First-principles data

* perovskite-type SrTiO3 in which barium replaces 3 of the strontium atoms in 4 formula units, lowest arrangement found, (110) film at +2% biaxial strain, space group Pm, pseudocubic axes a ≤ b: PBEsol on r2SCAN+rVV10 geometries (remark: not checked against measurements; for one orientation of the dopants) mean Born effective charge of Ti along a 6.15 e, mean Born effective charge of Ti along b 6.15 e, mean Born effective charge of Ti along c 5.69 e, mean Born effective charge of O along a -2.96 e, mean Born effective charge of O along b -2.96 e, mean Born effective charge of O along c -2.82 e
* rutile modification of TiO2, (110) film at -1% biaxial strain, space group Imma, the ideal rutile cell's axes a ≤ b: PBEsol on r2SCAN+rVV10 geometries (remark: not checked against measurements) mean Born effective charge of Ti along a 6.22 e, mean Born effective charge of Ti along b 6.22 e, mean Born effective charge of Ti along c 7.58 e, mean Born effective charge of O along a -3.11 e, mean Born effective charge of O along b -3.11 e, mean Born effective charge of O along c -3.79 e